(101) face of α-cristobalite (SiO2) bearing 4.9 single silanols (≡Si–OH) per square nanometre, reaction O-Si(NMe2)3* + H2O → O-Si(NMe2)2(OH)* + HNMe2 (co-reactant's ligand exchange; following O-H* + Si(NMe2)4 → O-Si(NMe2)3* + HNMe2; the grafted Si is bonded to one O of the surface), 1.63 nm² cell by transition-state theory on HSE06-D3(BJ)//r²SCAN+rVV10 with a ωB97M-V cluster correction (remark: r2SCAN+rVV10 missed its lab check on barriers) → log10 of the rate constant of crossing the barrier in s⁻¹ (from the adsorbed state, 300 °C) 0.4, log10 of the rate constant of crossing the barrier in s⁻¹ (from the adsorbed state, 400 °C) 2.1